DFT results

| Formula | Symmetry | System | Theory | Remark | Result |
|---|---|---|---|---|---|
| SiO2(101) (α-cristobalite, 4.9 single silanols/nm²) | - | band of the Mo-N stretch of NH2 bonded to Mo (mixed with the motion of the slab's own bonds; one mode per cell) at the reacting site after the step O-MoOCl3* + NH3 → O-MoOCl2(NH2)* + HCl (earlier: MoOCl4 binds at O-H and loses Cl as HCl), lateral cell size 1.6 nm² | rev-vdW-DF2 | such values missed their lab check in r2SCAN+rVV10; the product may have lower forms; less sure, as it couples to atoms that were held | harmonic vibrational wavenumber ν̃ 699 1/cm |
| 4H-SiC | P63mc | C on Si's site next to N on C's site, 4H polytype, charge 0, Cs symmetry, local vibrational mode: the highest of 3, mostly of atoms other than the defect's C and N, in a phonon gap | PBEsol at r2SCAN's lattice | its lab check passed, but had no case like this | ω_harm 700 1/cm |